Simulation summary

Within r2SCAN+SOC, Hf2Ta2CN (Cmmm) is found to have an E_form of -0.9 eV per atom. Sc5P4As (Immm) was studied in SevenNet-l3i5 (machine-learned potential), where its E_form equals -1.5 eV per atom. TiMo3S2Se6 (P3m1) was studied in vdW-DF3-opt1 (remark: doubtful: it includes the strain energy of another functional's geometry), where its E_form equals -0.9 eV per atom. Within PET-OMat-S (machine-learned potential), Cu8Al (I4/mmm) is found to have an E_form of -0.1 eV per atom. Within WC, K2AgRhH6 (P-3m1) is found to have an E_form of -0.3 eV per atom. Within r2SCAN meta-GGA, RbPtH2 (Cmcm) is found to have an E_form of -0.3 eV per atom. NbPd2P2 (P-3m1) was studied in HSE06 hybrid DFT (remark: doubtful: it includes the strain energy of another functional's geometry), where its E_form equals -0.7 eV per atom. Zn3Cd (R-3m) was studied in HSE06 hybrid DFT (remark: doubtful: it includes the strain energy of another functional's geometry), where its E_form equals 0.1 eV per atom.